DFT results

[r²SCAN] (1 1 2) ReNb₂Hf surface (space group Immm): surface energy γ = 2.4 J m⁻²
[r²SCAN] (1 1 0) IrFe₇ surface (space group Im3̄m): surface energy γ = 2.5 J m⁻²
[r²SCAN] (1 1 1) GaPtLi₂ surface (space group F4̄3m): surface energy γ = 0.8 J m⁻²
[r²SCAN] CaV2O6 (space group C2/m), (20-1) surface: surface energy γ = 0.6 J m⁻²
[r²SCAN] (0 0 1) AgNb₁₅B₁₆ surface (space group Cmm2): surface energy γ = 2.8 J m⁻²
[r²SCAN] half-Heusler TiCoSb (space group F-43m), (331) surface, no spin (remark: may be polar): surface energy γ = 2.1 J m⁻²
[r2SCAN+rVV10] (1 0 0) In₇PtSe₂₀ surface (space group P1): surface energy γ = 0.2 J m⁻²
[r²SCAN] Hg2GeSiP4 (space group I-4), (100) surface: surface energy γ = 0.8 J m⁻²
[r²SCAN] (101̄2) Ti₃C₂P surface (space group P6₃/mmc): surface energy γ = 2.2 J m⁻²
[r2SCAN+rVV10] Hg2SnSiAs4 (space group I-4), (121) surface: surface energy γ = 0.7 J m⁻²
[r²SCAN] (101̄0) CuSCN surface (space group P6₃mc): surface energy γ = 0.1 J m⁻²
[r²SCAN] (0 1 0) In₅Y₃ surface (space group Cmcm): surface energy γ = 0.9 J m⁻²
[r²SCAN] BaY2F8 (space group C2/m), (001) surface: surface energy γ = 0.6 J m⁻²
[PBEsol] (1 1 3) AlZn₅La₂ surface (space group Amm2): surface energy γ = 1.2 J m⁻²
[r²SCAN] AgAu31S16 (space group R-3m), (01-12) surface: surface energy γ = 0.4 J m⁻²
[r²SCAN] (0 4 1) LaO₃ surface (space group Cmcm): surface energy γ = 0.7 J m⁻²
[r²SCAN] (1 1 1) Ga₅Fe₆ surface (space group C2/m): surface energy γ = 1.6 J m⁻²
[r2SCAN+rVV10] (011̄4) CdMg₂TeSe₂ surface (space group P3m1): surface energy γ = 0.5 J m⁻²
[PBEsol] (1 1 1) D8m V₅Si₃ surface: surface energy γ = 2.7 J m⁻²
[r2SCAN+rVV10] NiV9O15 (space group P-1), (211) surface: surface energy γ = 1.6 J m⁻²
[r2SCAN+rVV10] (1 1 2̄) Al₂Te₂Se surface (space group Cc) (remark: may be polar): surface energy γ = 0.6 J m⁻²
[r²SCAN] (101̄3) CuHoGe surface (space group P6₃mc): surface energy γ = 1.5 J m⁻²
[r2SCAN+rVV10] (1 1 0) chalcopyrite AlLiTe₂ surface: surface energy γ = 0.5 J m⁻²
[r²SCAN] (0 0 1) tetragonal spinel Mn₂MgO₄ surface (remark: may be polar): surface energy γ = 1.1 J m⁻²
[r²SCAN] (3 1 0) filled skutterudite Ru₄CaAs₁₂ surface: surface energy γ = 1.1 J m⁻²
[r2SCAN+rVV10] DySe2 (space group P4/nmm), (111) surface: surface energy γ = 0.6 J m⁻²
[PBEsol] LiIn (space group Fd-3m), (331) surface: surface energy γ = 0.6 J m⁻²
[r²SCAN] (4 1 1) Ni₈Si surface (space group I4/mmm): surface energy γ = 2.3 J m⁻²
[LDA] (0001) C40 NbSi₂ surface (space group P6₂22): surface energy γ = 2.6 J m⁻²
[r2SCAN+rVV10] (1 0 0) Ga₂Sr₃O₆ surface (space group I4/mmm): surface energy γ = 1.1 J m⁻²
[r²SCAN] (3 0 1) Be₂AuTi₂ surface (space group P4/mbm): surface energy γ = 2.5 J m⁻²
[r²SCAN] (101̄0) GaTi₆Ge surface (space group P6̄m2): surface energy γ = 2.0 J m⁻²